Within r²SCAN, WSc6O12(10-11) (space group R-3, No. 148) (outermost layer 2 O, subsurface Sc) is found to have a specific surface energy of 1.5 J m-2.
The (11-3) surface of HfNb8 (space group C2/m) (ending in HfNb8 over HfNb8) was studied in r²SCAN, where its specific surface energy equals 2.1 J m-2.
GaZnGd(10-10) (space group P6_3/mmc, No. 194) (outermost layer a half layer of Gd, subsurface ZnGa) was studied in r²SCAN, where its specific surface energy equals 1.6 J m-2.
In5Ba5O12(0 1 0) (space group P-1, No. 2) (outermost layer a half layer of InO, subsurface BaO) was studied in r²SCAN, where its specific surface energy equals 0.6 J m-2.
Ga5AuSc3(10-10) (space group P-62m, No. 189) (outermost layer Sc, subsurface Ga) was studied in r²SCAN, where its specific surface energy equals 1.3 J m-2.
Within r²SCAN, the (001) surface of ZrMnSi (space group Pnma) (ending in Zr over Si) is found to have a specific surface energy of 2.3 J m-2.
Within r²SCAN, the (101) surface of LaNi2Ge2 (space group I4/mmm) (ending in half a plane of La over Ni) is found to have a specific surface energy of 1.4 J m-2.
The (100) surface of HgCd2Te2Se (space group Cmc21) (ending in Te over Cd) was studied in r²SCAN+rVV10, where its specific surface energy equals 0.3 J m-2.
Within r²SCAN, AlGaPd2Sr(1 0 1) (space group P4/nmm, No. 129) (outermost layer a half layer of Sr, subsurface PdGa) is found to have a specific surface energy of 1.1 J m-2.
YI3(0001) (space group R-3, No. 148) (outermost layer 3 I, subsurface 2 Y) was studied in r²SCAN+rVV10, where its specific surface energy equals 0.1 J m-2.
VSe4(1 0 -1) (space group C2/c, No. 15) (outermost layer Se, subsurface 2 Se and Se) was studied in r²SCAN+rVV10, where its specific surface energy equals 0.2 J m-2.
HfS3(1 0 -1) (space group P2_1/m, No. 11) (outermost layer a half layer of S, subsurface Hf, a half layer of S and S) was studied in r²SCAN+rVV10, where its specific surface energy equals 0.5 J m-2.
Within r²SCAN, the (001) surface of Ba5Sn3 (space group I4/mcm) (ending in half a plane of Sn over 2 Ba) is found to have a specific surface energy of 0.5 J m-2.
Within r²SCAN, ZnCN2(1 0 0) (space group I-42d, No. 122) (outermost layer Zn, subsurface CN2) is found to have a specific surface energy of 0.7 J m-2.
Within r²SCAN, the (10-1) surface of two-layer pseudowollastonite (CaSiO3) (space group C2/c) (ending in O over Ca) is found to have a specific surface energy of 0.8 J m-2.
Within r²SCAN+rVV10, the (100) surface of Na2AuBi (space group Cmcm) (ending in Na over AuBi) is found to have a specific surface energy of 0.4 J m-2.
CuLa3O2S3(0 1 3) (space group Pnma, No. 62) (outermost layer O, subsurface CuO) was studied in r²SCAN, where its specific surface energy equals 0.7 J m-2.
Within r²SCAN+rVV10, chalcopyrite MgGeSb2(0 0 1) (outermost layer a half layer of Sb, subsurface MgGe) is found to have a specific surface energy of 0.7 J m-2.
Within r²SCAN+rVV10, ZnCaSrAs2(1 0 0) (space group Cmc2_1, No. 36) (outermost layer ZnCaSrAs2, subsurface ZnCaSrAs2) is found to have a specific surface energy of 1.1 J m-2.
Pb3SI3Br(1 0 -1) (space group P2_1/m, No. 11) (outermost layer I (out of PbIBr), subsurface PbBr (out of PbIBr) and Pb) was studied in r²SCAN+rVV10, where its specific surface energy equals 0.2 J m-2.
Mo3S3I(11-20) (space group R-3, No. 148) (outermost layer S, subsurface MoS) was studied in r²SCAN, where its specific surface energy equals 0.4 J m-2.
Within r²SCAN+rVV10, MgBr2(10-10) (space group P-3m1, No. 164) (outermost layer Br, subsurface Mg) is found to have a specific surface energy of 0.3 J m-2.
Within r²SCAN+rVV10, HfBaTe3(1 0 1) (space group Pnma, No. 62) (outermost layer a half layer of Te, subsurface Ba) is found to have a specific surface energy of 0.5 J m-2.
The (021) surface of TmNiGa2 (space group Cmcm) (ending in Tm over Ga) was studied in r²SCAN, where its specific surface energy equals 1.5 J m-2.
Within r²SCAN, TlAuNa4(0 1 1) (space group Fmmm, No. 69) (outermost layer Na, subsurface Na and Na) is found to have a specific surface energy of 0.3 J m-2.
Ir2FeSr6O12(1 0 0) (space group C2/m, No. 12) (outermost layer a half layer of Fe, subsurface Sr) was studied in r²SCAN, where its specific surface energy equals 1.1 J m-2.
ZnBa2S3(1 0 1) (space group Pnma, No. 62) (outermost layer a half layer of Zn, subsurface 2 S) was studied in r²SCAN+rVV10, where its specific surface energy equals 0.8 J m-2.
Within r²SCAN, ZrSr2O4(1 1 1) (space group Pbam, No. 55) (outermost layer 2 O, subsurface SrO) is found to have a specific surface energy of 0.9 J m-2.
MoN2(10-12) (space group P6_3/mmc, No. 194) (outermost layer MoN2, subsurface MoN2) was studied in r²SCAN, where its specific surface energy equals 2.7 J m-2.
Within r²SCAN, B33 PdZr(0 1 0) (outermost layer Zr, subsurface Pd) is found to have a specific surface energy of 1.6 J m-2.
The (010) surface of SnSO4 (space group P-1) (ending in O over O and Sn) was studied in r²SCAN+rVV10, where its specific surface energy equals 0.3 J m-2.
Within r²SCAN+rVV10, MnLa4Se7(0 1 0) (space group Cm, No. 8) (outermost layer MnLa4Se7, subsurface MnLa4Se7) is found to have a specific surface energy of 0.8 J m-2.